compound	space group	system	functional	remark	result
(110)-oriented PtNi2CuAl2 surface	P4mm	t_film = 6.2 Å	PBEsol	doubtful	density of states within about 0.2 eV of the Fermi level 0.639 states/eV per atom
AlGaGe2Se2	P2/m	-	PBEsol+D3(BJ)	-	hole mass (harmonic mean over directions) 0.171 m_e
Y2PdGa7	C222	La at the Y position, 1 out of 6	r2SCAN	-	density of states within about 0.4 eV of the Fermi level 0.293 states/eV per atom
Hf2TiIrO8	-	thin film exposing the (010) face, approximately 10 Å in thickness, {110}-oriented with respect to the parent tetragonal axes	PBEsol	-	net magnetic moment 0.1 μB/atom
TaPdZn2	P4/mmm	-	r2SCAN	-	lattice constant a 2.908 Å; lattice constant c 7.019 Å
Mn2CoGe	F-43m	Ga at the Co position, 1 out of 8	PBEsol+DMFT	-	largest lasting moment of a d shell in the paramagnet 3.155 μB; largest instantaneous moment of a d shell 3.393 μB
double perovskite strontium aluminum niobate	-	Re at the Nb position, 1 out of 4	r2SCAN	doubtful: two programs disagree under PBEsol	largest spin moment on one atom 1.558 μB
(010)-oriented RhCu5Al6 surface	Cmmm	t_film = 18.9 Å	r²SCAN+D3(BJ)-ATM+SOC	-	surface energy 1.5 J/m2
HfCoAl	P-62m	-	r²SCAN+rVV10	-	density of states within about 0.2 eV of the Fermi level 0.686 states/eV per atom
Sc8C3N	R-3m	neutral H interstitial, vs. pure elements, 48 atoms/cell	WC	doubtful: it includes the strain energy of another functional's geometry	formation energy -1.3 eV
(100)-oriented orthorhombic beryllium silicon nitride surface	-	t_film = 7.5 Å	WC	-	electron affinity 3.0 eV
SnSi11	C222	neutral Li interstitial, 48-atom supercell	r2SCAN	-	largest shift of a host atom 0.062 Å
Sn2Pb19S15Se6	Cm	two solute atoms far from each other	HISS	doubtful: it includes the strain energy of another functional's geometry	interaction energy of the pair (negative for attraction) -0.008 eV
ruthenium triiodide	-	Co at the Ru position in a sheet, 1 out of 8	PBEsol	doubtful: the moment doesn't fit the electron count, so bands are partly filled on this k-mesh	net spin moment of the cell 3.568 μB; largest spin moment on one atom 0.576 μB
La2Pt8P	Cm	-	MS-PBEl	-	density of states within about 0.4 eV of the Fermi level 0.441 states/eV per atom
La2Pd3AlSi4	P-4m2	neutral H interstitial, vs. pure elements, 40 atoms/cell	r2SCAN	-	formation energy 0.6 eV